DFT results

With HSE06, we obtain for a disordered solid solution of Al₀.₆₃₃Sc₀.₃₆₇N [P6₃mc, hexagonal] a calculated band gap of 4.55 eV.
With HSE06, we obtain for a disordered solid solution of GaSb₀.₃₇₈As₀.₆₂₂ [F4̄3m, cubic] a calculated band gap of 0.96 eV.
Calculations on a disordered solid solution of Cd₀.₆₂₉Zn₀.₃₇₁Te [F4̄3m, cubic] with HSE06 yield a calculated band gap of 1.79 eV.
With r2SCAN+U, we obtain for rhombohedral NiPdF₆ [R3̄, rhombohedral] a calculated band gap of 2.14 eV.
With HSE06, we obtain for a disordered solid solution of La₀.₁Y₀.₉NbO₄ [C2/c, monoclinic] a calculated band gap of 5.25 eV.
With r2SCAN, we obtain for orthorhombic Ag₂MgGeS₄ [Pmn2₁, orthorhombic] a calculated band gap of 1.53 eV.
With HSE06, we obtain for a random alloy of Pb0.75Mn0.25S [Fm-3m] a calculated band gap of 1.09 eV.
Calculations on a random alloy of Nb1.25Bi0.75O5 [C2/c] with HSE06 yield a calculated band gap of 2.35 eV.
With r2SCAN+rVV10, we obtain for rhombohedral PtSeS [R3̄m, rhombohedral] a calculated band gap of 0.72 eV.
Calculations on a disordered solid solution of As₂S₂.₆₂₅O₀.₃₇₅ [P2₁/c, monoclinic] with HSE06 yield a calculated band gap of 2.92 eV.
With HSE06, we obtain for a random alloy of La0.25Y0.75ScO3 [Pnma] a calculated band gap of 6.09 eV.
Calculations on a disordered solid solution of SrV₀.₇₅Nb₀.₂₅O₃ [Pm3̄m, cubic] with HSE06 yield a calculated band gap of 1.47 eV.